Formula & Case & Method & Remark & Intrinsic-atomic-orbital (IAO) charge of In (ground state) [e] \\
\hline
amorphous Al$_{2}$O$_{3}$ film on amorphous InGaZnO$_{4}$ & In atom (bonded to 5 O at 2.00 to 2.43 Å; 2.1 Å from the defect's centre; 1.1 Å into the amorphous InGaZnO4 from the interface) at an O vacancy (charge +2; 0.4 Å into the amorphous Al2O3 from the interface) in a stack & HSE06 hybrid DFT & one small model of the interface; includes a wider rearrangement of the stack; atoms move off their sites & 1.28 \\
In-terminated InP(001) capped with HfO$_{2}$ & In atom (bonded to 4 P at 2.54 to 2.55 Å; 6.5 Å into the InP from the interface) in a stack & HSE06 hybrid DFT & one small model of the interface & 0.32 \\
SiO$_{2}$ on InGaZnO$_{4}$ (both amorphous, model 2) & In atom (bonded to 5 O at 2.02 to 2.34 Å; 3.7 Å from the defect's centre; 1.3 Å into the amorphous InGaZnO4 from the interface) at N on O's site with added H (charge +4; spin moment 2 μB; 2.6 Å into the amorphous InGaZnO4 from the interface) in a stack & HSE06 hybrid DFT & one small model of the interface; includes a wider rearrangement of the stack & 1.28 \\
amorphous HfO$_{2}$ film on amorphous InGa$_{3}$Zn$_{2}$O$_{8}$ & In atom (bonded to 5 O at 2.06 to 2.36 Å; 6.0 Å into the amorphous InGa3Zn2O8 from the interface) in a stack & HSE06 hybrid DFT & one small model of the interface & 1.24 \\